Simulation summary

orthorhombic BaPbFe4O8 (Imm2, orthorhombic) by r2SCAN meta-GGA -> net magnetic moment μ 0.00 μB/atom
tetragonal KYSn2O6 (P4/mmm, tetragonal), cell parameters taken from KYTi2O6 by r2SCAN meta-GGA -> calculated minimum direct band gap 4.881 eV
Pb2ZrHfO6 (Pmm2) by SevenNet-0 (machine-learned potential) -> ΔEf -2.53 eV atom⁻¹
hexagonal Sc2AgGeN4 (P-6m2, hexagonal), strained +2.25% in shear between [0001] and [11-20] by SevenNet-0 (machine-learned potential) -> total energy per atom referenced to zero strain 1.104 meV atom⁻¹, shear stress 1.187 GPa
HfMoN2 (P-6m2), -4.5% biaxial strain in the (0001) plane by PET-OMAD-S (machine-learned potential) (remark: without LO-TO splitting) -> highest-frequency Γ mode without LO–TO splitting 722 1/cm
orthorhombic ordered SnS0.5Se0.5 (Amm2, orthorhombic) by PBE0@PBE (remark: doubtful) -> calculated minimum direct band gap 1.822 eV
orthorhombic Pb11Bi (Pmm2, orthorhombic), uniaxial [001] strain of -1.6% by GGA-PBEsol (remark: doubtful: the k-mesh, or the interpolation on it, may be too coarse) -> total energy per atom referenced to zero strain 1.578 meV atom⁻¹, σ_uniaxial (tensile > 0) -1.125 GPa
trigonal AlBNP (P3m1, trigonal) by SevenNet-l3i5 (machine-learned potential) (remark: doubtful: it includes the strain energy of another functional's geometry) -> ΔEf -0.12 eV atom⁻¹
monoclinic SrNi2Ga2O7 (C2/c, monoclinic) by r2SCAN meta-GGA -> maximum local spin moment 1.900 Bohr magnetons
rock salt lanthanum phosphide, +3% equibiaxial strain in (001), other strain components zero by r2SCAN meta-GGA (remark: doubtful) -> near-Fermi-level density of states (DOS, window half-width ≈ 0.2 eV) 0.048 states/eV per atom
trigonal In3AsSb2 (P3m1, trigonal) by PET-OMAD-S (machine-learned potential) -> ΔEf -0.10 eV atom⁻¹
δ-tungsten carbide by PBE+SOC -> near-Fermi-level density of states (DOS, window half-width ≈ 0.2 eV) 0.151 states/eV per atom, average Fermi velocity 4.702 10⁵ m/s
monoclinic HfTi2N3 (C2/m, monoclinic), ε_biax = +3% in the (001) plane by SCAN -> near-Fermi-level density of states (DOS, window half-width ≈ 0.4 eV) 0.391 states/eV per atom
MoPt (P-6m2), at 8 GPa by SevenNet-0 (machine-learned potential) -> cell volume per atom 15.2 A^3/atom
cubic CdNi2O4 (Fd-3m, cubic), ferromagnetic (001) sheets with alternating magnetization by GGA-PBEsol -> net magnetic moment μ 0.15 μB/atom
cubic ordered Al0.75In0.25 (Pm-3m, cubic) by GGA-PBE -> near-Fermi-level density of states (DOS, window half-width ≈ 0.2 eV) 0.463 states/eV per atom, average Fermi velocity 12.17 10⁵ m/s